Simulation summary

| Formula | Space group | System | Theory | Remark | Result |
|---|---|---|---|---|---|
| hexagonal La2O3 | P-3m1 | N on O's site next to interstitial H, charge +1, spin 1/2, on the O site with 6 La at a mean 2.73 Å, about C1 symmetry, nucleus: La with 6 O at 2.32 to 2.76 Å and 1 N at 2.80 Å, 2.8 Å from the atom with the most spin | r²SCAN on HSE06 geometries | this charge is never the stable one | N↑ − N↓ in the atom's Voronoi cell -0.005 electrons |
| adsorbate-free InAs(001)-β2(2×4) | - | reaction Ga(CH3)3(g) → Ga(CH3)2* + CH3* (dissociative adsorption; Ga(CH3)2 goes to the As atom and CH3 to the In atom) at a threefold atom at the trench's edge and the dimer atom that it bears (bare In and bare As), in-plane supercell area 2.96 nm² | transition-state theory on r²SCAN+rVV10 | this method missed its lab check on barriers | log10 of the gas-surface reaction rate in s⁻¹ per free site at a reactant gas pressure of 1 Torr and 550 °C 4.1; log10 of the gas-surface reaction rate in s⁻¹ per free site at a reactant gas pressure of 1 Torr and 700 °C 3.5 |